First-principles data

According to DFT-LDA, a neutral vacant Si site (VSi) (site 4 of 6) in Si$_2$CGe [P3m1] (36-atom supercell, referenced to the pure elements) (remark: doubtful: it includes the strain energy of another functional's geometry) has a defect formation energy of -1.1 eV.
According to RPBE, the (010) surface of SiC [Cm] (4.3 Å film) (remark: doubtful: the gap is so narrow that the bands may be crossed or inverted) has a computed band gap of 0.1 eV. In experiments on bulk SiC (α, P63mc), the band gap is 3.0 eV (300 K).